Si–Ge bond cleavage in Si(SiH3)2(OH)-GeH3 (a cluster model of SiGe) by F⁻ in aqueous solution, with 3 extra explicit water molecules and 1 M etchant, via an associative route
functional: ωB97M-V/C-PCM//B3LYP-D4
remark: this method missed its lab check; no saddle was found, so a constrained structure stands in for it
Gibbs energy of the second transition state relative to the separated reactants (Si-Ge breaks, 25 °C): 17.7 kJ/mol

Si–O bond cleavage in Si(OSiH3)F2-OSiH3 (a cluster model of SiO2) by F⁻ in aqueous solution, 1 further explicit water, etchant at 1 mol/L, associative path
functional: ωB97M-V/C-PCM//B3LYP-D4
remark: this method missed its lab check; in ωB97M-V/SMD it lies below a neighboring minimum, so is no barrier from that side; with so few waters the separated reactants lie too high, so the etchant seems too reactive
Gibbs energy of the second transition state relative to the separated reactants (Si-O forms, 25 °C): -23.2 kJ/mol

Si-O bond breaking in SiF3-OSi(CH3)3 by water attack in aqueous solution, as a cluster model of a silylated oxide or low-k film, associative pathway in pure water, 3 extra explicit H2O
functional: PBE0-D3(BJ)/SMD//B3LYP-D4
remark: this method missed its lab check; in ωB97M-V/SMD it lies below a neighboring minimum, so is no barrier from that side
Gibbs energy of the second transition state relative to the separated reactants (H transfer, 25 °C): 22.2 kJ/mol

the aqueous cleavage of the Ti-O bond of TiF3-OSi(OH)3 (a cluster model of a silicate of Ti) by HF, 3 further explicit waters, etchant at 1 mol/L, a path on which the metal first binds the new group
functional: r²SCAN-D4/SMD//B3LYP-D4
remark: this method missed its lab check; in ωB97M-V/SMD it lies below a neighboring minimum, so is no barrier from that side; includes the metal's uptake of water; the metal may hold too few waters; forms with a further bridge, which can be much lower, were left out
Gibbs energy of the second transition state relative to the separated reactants (H transfer, 25 °C): -50.5 kJ/mol

hydrolysis of the Si–N bond in the silicon nitride cluster model SiF3-NHSi(NH2)3 by water in aqueous solution, associative pathway in pure water, 3 extra explicit H2O
functional: PBE0-D3(BJ)/SMD//B3LYP-D4
remark: this method missed its lab check; in ωB97M-V/SMD it lies below a neighboring minimum, so is no barrier from that side
Gibbs energy of the second transition state relative to the separated reactants (H transfer, 25 °C): -0.4 kJ/mol

cleavage of the Sn–O bond by aqueous H2PO4⁻ in the Sn(OH)3-OSn(OH)3 cluster model of SnO2, 3 added explicit waters, c(etchant) = 1 mol/L, via initial addition of the new group to the metal
functional: r²SCAN-D4/SMD//B3LYP-D4
remark: this method missed its lab check; no saddle was found, so a constrained structure stands in for it; includes the metal's uptake of water; the metal may hold too few waters; forms with a further bridge, which can be much lower, were left out
Gibbs energy of the second transition state relative to the separated reactants (Sn-O breaks, 25 °C): -96.8 kJ/mol

acidic Si–C hydrolysis (cluster: Si(OH)3-CH3, model for: low-k SiCOH, etchant: aq. H3O⁺), microsolvated by 4 additional H2O, c(etchant) = 1 mol/L, dissociative path
functional: LC-ωPBE-D3(BJ)/SMD//B3LYP-D4
remark: this method missed its lab check; in ωB97M-V/SMD it lies below a neighboring minimum, so is no barrier from that side; probably too high, as the hydronium must stay beside the bond
Gibbs energy of the second transition state relative to the separated reactants (H transfer, 25 °C): 130.2 kJ/mol

oxidation reaction between H2SO5(aq) and the silicon-carbon bond of Si(OH)F2-CH3 (cluster representation of a low-permittivity organosilicate), 3 additional explicit water molecules, 1 M preassociated etchant, stepwise oxidation
functional: ωB97M-V/C-PCM//B3LYP-D4
remark: this method missed its lab check; probably too high, as this functional overestimates saddles with a long O-O bond
Gibbs energy of the second transition state relative to the separated reactants (C-O forms, Si-C breaks, O-O breaks and 2 H transfers, 25 °C): 160.3 kJ/mol

breaking of the silicon-silicon bond in SiH(SiH3)2-SiH3 (a molecular model of silicon) by the F⁻ ion in water, with 4 extra explicit water molecules and 1 M etchant, via an associative route
functional: LC-ωPBE-D3(BJ)/SMD//B3LYP-D4
remark: this method missed its lab check; no saddle was found, so a constrained structure stands in for it
Gibbs energy of the second transition state relative to the separated reactants (Si-Si breaks, 25 °C): 126.9 kJ/mol
Gibbs energy of the third transition state relative to the separated reactants (Si-O forms, 25 °C): 127.4 kJ/mol

cleavage of the Ta–O bond by aqueous HF2⁻ in the TaO(OH)2-OTaO(OH)2 cluster model of Ta2O5, 4 added explicit waters, c(etchant) = 1 mol/L, via initial addition of the new group to the metal
functional: ωB97M-V/SMD//B3LYP-D4
remark: this method missed its lab check; no saddle was found, so a constrained structure stands in for it; includes the metal's uptake of water; the metal may hold too few waters; forms with a further bridge, which can be much lower, were left out
Gibbs energy of the second transition state relative to the separated reactants (Ta-F forms and H transfer, 25 °C): -105.9 kJ/mol

the aqueous cleavage of the In-P bond of In(OH)2(H2O)-PH2 (a cluster model of InP) by acid hydrolysis with H3O⁺, no further explicit waters, etchant at 1 mol/L, hydrolysis
functional: DLPNO-CCSD(T)/CBS//B3LYP-D4 plus ωB97M-V/SMD solvation
remark: this method missed its lab check; in ωB97M-V/SMD it lies below a neighboring minimum, so is no barrier from that side; includes the metal's uptake of water; the metal may hold too few waters; with so few waters the separated reactants lie too high, so the etchant seems too reactive
Gibbs energy of the second transition state relative to the separated reactants (In-P breaks, 25 °C): -26.5 kJ/mol

the aqueous cleavage of the Ge-O bond of GeH(SiH3)2-OH (a cluster model of SiGe) by HF with H3O⁺, 3 further explicit waters, etchant at 1 mol/L, its parts already together, associative path
functional: PBE0-D3(BJ)/SMD//B3LYP-D4
remark: this method missed its lab check; no saddle was found, so a constrained structure stands in for it
Gibbs energy of the second transition state relative to the separated reactants (Ge-O breaks, 25 °C): 17.3 kJ/mol

aqueous cleavage of the Si-O bond of Si-OH at a corner of the cage Si4O6, whose other corners bear H (a cluster model of SiO2) by water (helped by H3PO4), with 3 extra explicit water molecules and 1 M etchant, via an associative route
functional: LC-ωPBE-D3(BJ)/SMD//B3LYP-D4
remark: this method missed its lab check; in ωB97M-V/SMD it lies below a neighboring minimum, so is no barrier from that side; a structure keeps a stray imaginary mode
Gibbs energy of the second transition state relative to the separated reactants (2 H transfers, 25 °C): 48.7 kJ/mol